r2SCAN+rVV10 predicts that the band of the antisymmetric N-H stretch of hydrogen-bonded NH2 bonded to Hf and Si (mixed with the N-H stretch of weakly hydrogen-bonded NH2 bonded to Hf and Si; one mode per cell) at the reacting site after the step N-H* + HfI4 → N-HfI3* + HI on β-Si3N4(0001) with 6.0 NH2 and 6.0 NH per nm² (1.5 nm² cell) (remark: such values missed their lab check in r2SCAN+rVV10; the product may have lower forms; rough for a hydrogen-bonded group) has an anharmonic frequency (Morse estimate) of 3324 1/cm.
r2SCAN+rVV10 gives the band of the O-H stretch of weakly hydrogen-bonded OH bonded to Si (one mode per cell) at the reacting site before the step Hf-O-H* + SiMe3(NMe2) → Hf-O-SiMe3* + HNMe2 (earlier: HfCl4 binds at O-H and loses Cl as HCl, then H2O replaces the grafted group's Cl with OH, releasing HCl (three times)) on (101) surface of α-cristobalite SiO₂ with 4.9 Q³ silanols/nm² (1.6 nm² surface cell) (remark: such values missed their lab check in r2SCAN+rVV10; rough for a hydrogen-bonded group) an anharmonic frequency (Morse estimate) of 3484 1/cm.
r2SCAN+rVV10 predicts that the band of the O-H stretch of weakly hydrogen-bonded OH bonded to Hf and two La (one mode per cell) at the reacting site after the step O-HfCl3* + H2O → O-HfCl2(OH)* + HCl (earlier: HfCl4 binds at O-H and loses Cl as HCl) on La₂O₃(0001) (hexagonal, hydroxylated, 10.0 OH/nm²) (1.2 nm² surface cell) (remark: such values missed their lab check in r2SCAN+rVV10; one of several forms of this termination; the product may have lower forms; rough for a hydrogen-bonded group) has an anharmonic frequency (Morse estimate) of 3521 1/cm.